Simulation summary

At the ωB97M-V//ωB97X-D3(BJ) level, the gas-phase dissociative ionization e⁻ + FeOCl → FeO⁺ + Cl + 2 e⁻ (remark: not checked against measurements; a ground state's spin is unsure) shows a 0 K thermochemical threshold energy of 12.61 eV. According to r2SCAN-D4//ωB97X-D3(BJ), the gas-phase ion-pair formation e⁻ + Ru(EtCp)Et(CO) → Ru(EtCp)(CO)⁺ + C2H5⁻ + e⁻ (remark: not checked against measurements) has a 0 K thermochemical threshold energy of 9.64 eV. At the r2SCAN-D4//ωB97X-D3(BJ) level, the gas-phase dissociative ionization e⁻ + PH(NMe2) → PH + NMe2⁺ + 2 e⁻ (remark: not checked against measurements; a ground state's spin is unsure; the ion is taken intact, though it has a lower isomer) shows a 0 K thermochemical threshold energy of 11.35 eV. At the ωB97M-V//ωB97X-D3(BJ) level, the gas-phase dissociative ionization e⁻ + GeMe2(tBu) → GeMe2⁺ + tBu + 2 e⁻ (remark: not checked against measurements) shows a 0 K thermochemical threshold energy of 9.49 eV. According to CCSD(T)//ωB97X-D3(BJ), ion-pair production in the gas phase (e + CF2CFCF2 → CF2CFCF⁺ + F⁻ + e) (parent molecule: pentafluoroallyl radical) (remark: not checked against measurements) has a 0 K thermochemical threshold energy of 10.07 eV. At the CCSD(T)//ωB97X-D3(BJ) level, gas-phase dissociative attachment (e + SiH3(SH) → SH + SiH3⁻) (remark: not checked against measurements) shows a 0 K thermochemical threshold energy of 2.32 eV. At the PBE0-D3(BJ)//ωB97X-D3(BJ) level, the gas-phase ion-pair formation e⁻ + SH(NEtMe) → SH⁻ + NEtMe⁺ (rearranged) + e⁻ (remark: not checked against measurements) shows a 0 K thermochemical threshold energy of 5.50 eV. According to B2GP-PLYP-D3(BJ)//ωB97X-D3(BJ), dissociative ionization of gaseous Mo(CO) by electron impact yielding Mo⁺ + CO + 2 e⁻ (remark: not checked against measurements) has a 0 K thermochemical threshold energy of 7.41 eV. At the PBE0-D3(BJ)//ωB97X-D3(BJ) level, the gas-phase dissociative ionization e⁻ + SiEtF3 → SiEtF2⁺ + F + 2 e⁻ (remark: not checked against measurements) shows a 0 K thermochemical threshold energy of 14.33 eV. According to r2SCAN-D4//ωB97X-D3(BJ), the HSCH2CH2S + H⁻ channel of DEA to gaseous HSCH2CH2SH (parent molecule: 1,2-ethanedithiol) (remark: not checked against measurements) has a 0 K thermochemical threshold energy of 2.89 eV. According to r2SCAN-D4//ωB97X-D3(BJ), the gas-phase ion-pair formation e⁻ + Ru(CO)3(PF3) → Ru(CO)3⁺ + PF3⁻ + e⁻ (remark: not checked against measurements) has a 0 K thermochemical threshold energy of 9.62 eV. At the r2SCAN-D4//ωB97X-D3(BJ) level, e + La(NH2)2 → NH2 + La(NH2)+ + 2e (dissociative ionization, gas phase) (remark: not checked against measurements) shows a 0 K thermochemical threshold energy of 8.91 eV. According to B2GP-PLYP-D3(BJ)//ωB97X-D3(BJ), the gas-phase dissociative electron attachment e⁻ + AlH2(NEtMe) → AlH(NEtMe)⁻ + H (remark: not checked against measurements) has a 0 K thermochemical threshold energy of 2.61 eV. According to CCSD(T)//ωB97X-D3(BJ), the gas-phase dissociative electron attachment e⁻ + SnMeCl → SnCl + CH3⁻ (remark: not checked against measurements) has a 0 K thermochemical threshold energy of 2.32 eV. According to PBE0-D3(BJ)//ωB97X-D3(BJ), the gas-phase dissociative ionization e⁻ + PhNO2 → Ph⁺ + NO2 + 2 e⁻ (parent molecule: nitrobenzene) has a 0 K thermochemical threshold energy of 11.28 eV. At the ωB97M-V//ωB97X-D3(BJ) level, the gas-phase dissociative electron attachment e⁻ + AlH2(NMe3) → AlH2⁻ + NMe3 (remark: not checked against measurements) shows a 0 K thermochemical threshold energy of 0.02 eV. According to B2GP-PLYP-D3(BJ)//ωB97X-D3(BJ), the gas-phase dissociative electron attachment e⁻ + GeMe2(OMe)2 → GeMe(OMe)2⁻ + CH3 (remark: not checked against measurements) has a 0 K thermochemical threshold energy of 1.47 eV. At the ωB97M-V//ωB97X-D3(BJ) level, the gas-phase dissociative electron attachment e⁻ + ZrCp(NH2)3 → ZrCp(NH2)2 + NH2⁻ (remark: not checked against measurements) shows a 0 K thermochemical threshold energy of 3.35 eV. According to r2SCAN-D4//ωB97X-D3(BJ), the PHF⁻ + H dissociation channel of electron attachment to an isolated PH2F molecule (remark: not checked against measurements) has a 0 K thermochemical threshold energy of 2.27 eV. At the r2SCAN-D4//ωB97X-D3(BJ) level, the gas-phase dissociative electron attachment e⁻ + Cu(hfac)(vtms) → Cu(vtms) + hfac⁻ (hfac: hexafluoroacetylacetonato, vtms: vinyltrimethylsilane) (remark: not checked against measurements) shows a 0 K thermochemical threshold energy of 1.36 eV. According to PBE0-D3(BJ)//ωB97X-D3(BJ), the gas-phase EI fragmentation RhI2 + e⁻ → [RhI]⁺ + I + 2e⁻ (remark: not checked against measurements; includes a large, rough spin-orbit shift; a ground state's spin is unsure) has a 0 K thermochemical threshold energy of 10.33 eV. At the ωB97M-V//ωB97X-D3(BJ) level, the S⁺ + Sr + 2e⁻ channel in the electron ionization of gas-phase SrS (remark: not checked against measurements) shows a 0 K thermochemical threshold energy of 13.75 eV. According to B2GP-PLYP-D3(BJ)//ωB97X-D3(BJ), the gas-phase ion-pair formation e⁻ + Hhfac → hfac⁺ (rearranged) + H⁻ + e⁻ (parent molecule: hexafluoroacetylacetone (enol), hfac: the neutral radical of the hexafluoroacetylacetonato ligand) (remark: not checked against measurements) has a 0 K thermochemical threshold energy of 13.71 eV. At the ωB97M-V//ωB97X-D3(BJ) level, the gas-phase dissociative electron attachment e⁻ + NbEtCl4 → NbCl4 + C2H5⁻ (remark: not checked against measurements) shows a 0 K thermochemical threshold energy of 1.71 eV.